Computed values

AlC$_4$N$_2$H$_4$Br$_3$ in C2/c by HSE => calculated band gap 3.65 eV
BaPd2Zn3 in P6/mmm by r2SCAN+rVV10 => density 7.87 g/cm³, energy above competing phases 44 meV/atom, cohesive energy 3.17 eV/atom, states at Fermi level 0.50 per eV per atom
Ca$_3$Pd$_2$ (10-11) surface in R-3 by r²SCAN => adsorption energy of O by r2SCAN -2.24 eV, adsorption energy of CO by r2SCAN -1.21 eV, adsorption energy of O less that of CO by r2SCAN -1.032 eV
Au$_2$NaRb$_2$ in C2/c, Vac$_\text{Na}^{0}$, Na-rich by r²SCAN => defect formation energy 0.67 eV